DFT results

crystal; functional; log₁₀ of the forward rate constant kf (s⁻¹) at 200 °C; log₁₀ of the forward rate constant kf (s⁻¹) at 300 °C; log₁₀ of the forward rate constant kf (s⁻¹) at 400 °C; log10 of the reverse rate constant in s⁻¹ at 300 °C, per site at unit coverages
cyclo[C(CH2CH2)CH(O)CHCHCHCH]* → cyclo[C(CHCH2)CH(O)CHCHCHCH]* + H* on Ru(10-15); harmonic transition-state theory on RPBE//rev-vdW-DF2; 8.5; 9.3; 9.9; 1.6
NH2NH* → NH2* + NH* on Mo(111); harmonic transition-state theory on RPBE//rev-vdW-DF2; 10.5; 11.0; 11.4; -6.0